Calculated properties

At the rev-vdW-DF2 level, Co(CH3NC(CH3)NCH2)* on Co(0001) shows a d_min(Co_ads-Co_surf) of 2.22 Å, a shortest C–Co bond length between adsorbate and surface of 2.12 Å, a shortest N–Co bond length between adsorbate and surface of 1.88 Å, a r_max(C–N), adsorbate-internal bonds of 1.46 Å, an intra-adsorbate C–C bond length of 1.51 Å and a r(Co–N) within the adsorbate of 1.90 Å.
According to rev-vdW-DF2, Co(CH3N(CH3)CH2CHN(CH3)CH3)* on Al/Co-terminated CoAl(110) has a d_min(Co_ads-Co_surf) of 2.20 Å, a shortest Co–Al bond length between adsorbate and surface of 2.54 Å, a shortest N–Al bond length between adsorbate and surface of 2.40 Å, a r(Co–N) within the adsorbate of 1.97 Å, a r_max(C–N), adsorbate-internal bonds of 1.48 Å and a r(Co–C) within the adsorbate of 1.92 Å.